First-principles data

According to hybrid DFT (HSE06), Zr3AsSe3 [I4132] has a calculated smallest direct gap of 0.39 eV, a calculated E_gap with SO coupling of 0.08 eV and a calculated spin-orbit-corrected direct band-gap energy of 0.39 eV. At the r²SCAN+rVV10 level, TlPtH2Cl8 [C2/m] shows a calculated smallest direct gap of 0.42 eV and a calculated E_gap with SO coupling of 0.33 eV. At the hybrid DFT (HSE06) level, MgMnBr4 [P2/m] shows a calculated smallest direct gap of 4.49 eV. At the hybrid DFT (HSE06) level, PbTcF6 [C2/m] shows a calculated smallest direct gap of 4.38 eV. According to hybrid DFT (HSE06), C4H6NiO6 [P21/c] has a calculated smallest direct gap of 5.84 eV. At the hybrid DFT (HSE06) level, K2AcNpO6 [P21/c] shows a calculated smallest direct gap of 3.04 eV, a calculated E_gap with SO coupling of 2.47 eV and a calculated spin-orbit-corrected direct band-gap energy of 2.52 eV. At the hybrid DFT (HSE06) level, Cs4GeTe6 [P21/c] shows a calculated smallest direct gap of 1.68 eV, a calculated E_gap with SO coupling of 1.60 eV and a calculated spin-orbit-corrected direct band-gap energy of 1.60 eV. At the hybrid DFT (HSE06) level, C4H9Br2NO2Pb2 [P-1] shows a calculated smallest direct gap of 4.12 eV, a calculated E_gap with SO coupling of 3.61 eV and a calculated spin-orbit-corrected direct band-gap energy of 3.68 eV. According to hybrid DFT (HSE06), Rb3Ca2HgF9 [P-3m1] has a calculated smallest direct gap of 5.76 eV, a calculated E_gap with SO coupling of 5.59 eV and a calculated spin-orbit-corrected direct band-gap energy of 5.64 eV. According to hybrid DFT (HSE06), K2TlLaBr6 [R3] has a calculated smallest direct gap of 4.89 eV, a calculated E_gap with SO coupling of 4.48 eV and a calculated spin-orbit-corrected direct band-gap energy of 4.54 eV. At the hybrid DFT (HSE06) level, Rb7O2I3 [Cmmm] shows a calculated smallest direct gap of 1.92 eV, a calculated E_gap with SO coupling of 1.92 eV and a calculated spin-orbit-corrected direct band-gap energy of 1.92 eV. According to hybrid DFT (HSE06), Sr(HF2)2 [Fddd] has a calculated smallest direct gap of 9.78 eV and a calculated E_gap with SO coupling of 9.78 eV.